Simulation summary

GAM run on hexagonal RbTlSc2Te4 (space group P-6m2) finished: conduction-band effective mass = 0.92 m₀
DFT-PBEsol run on Pb2WTiO6 (space group C2/m) finished: N(E) within ~0.2 eV of EF = 0.383 states/eV per atom
DD-RSH-CAM run on double perovskite Cs2NaBiBr6 finished: computed minimum direct band gap = 5.189 eV
HSE06+D3 run on C3H3N7S3 (space group P-1), at 3 GPa finished: mean atomic volume = 11.9 A^3/atom
DFT-PBEsol run on CdBi2O6 (space group P-31m) finished: stiffness matrix element C33 = 101.7 GPa, stiffness matrix element C44 = 31.09 GPa, Poisson's ratio from the Hill-averaged bulk and shear moduli = 0.342, polycrystalline P-wave velocity = 4.294 km/s, transverse wave speed cT in a polycrystalline solid = 2.106 km/s, Debye temperature from elastic wave velocities = 291.1 K
SevenNet-l3i5 (machine-learned potential) run on orthorhombic Li2ZnGeS2Se2 (space group Fmm2) finished: bulk modulus B0 = 38 GPa
GW (G₀W₀@r²SCAN) run on triclinic Cu2AlGaSSe3 (space group P1) finished: computed minimum direct band gap = 1.592 eV
DFT-PBEsol run on Cu2Co3In3 (space group P-62m) finished: mean atomic volume = 15.1 A^3/atom
DFT-PBEsol run on orthorhombic TiTaCo (space group Fmmm), +3% isotropic strain within the (010) plane finished: mean atomic volume = 15.0 A^3/atom
DFT-PBEsol run on cubic TiPt2Al (space group Fm-3m) finished: lowest zone-centre optic mode frequency (negative when imaginary) = -47.07 cm⁻¹
DFT-PBEsol run on rhombohedral SrCaNI (space group R3m) finished: transverse wave speed cT in a polycrystalline solid = 2.577 km/s, Debye temperature from elastic wave velocities = 294.9 K
BEEF-vdW run on rhombohedral Hg7S2Te5 (space group R3m) finished: formation enthalpy = -0.02 eV/atom
PET-MAD-S 1.6+D3(BJ) (machine-learned potential) run on orthorhombic CTe2 (space group Pbcn), at a pressure of 1 GPa (remark: doubtful: it relaxed to a cell whose proportions differ from the given one's by over 8%; without LO-TO splitting) finished: ω_max(Γ) = 1059 cm⁻¹
DFT-HSE06 run on TaCo2Al3 (space group P4/mmm) (remark: doubtful: it includes the strain energy of another functional's geometry) finished: formation enthalpy = -0.41 eV/atom
LMBJ run on cubic Sr2AlNbO6 (space group Fm-3m), -1.5% isotropic strain within the (001) plane finished: computed minimum direct band gap = 3.955 eV
DFT-PBEsol run on trigonal HfNbCGe (space group P-3m1), -2.4% isotropic strain within the (11-20) plane finished: N(E) within ~0.2 eV of EF = 0.367 states/eV per atom, E_strain = 18.34 meV per atom, average in-plane stress (σxx + σyy)/2 (tensile > 0) = -8.224 GPa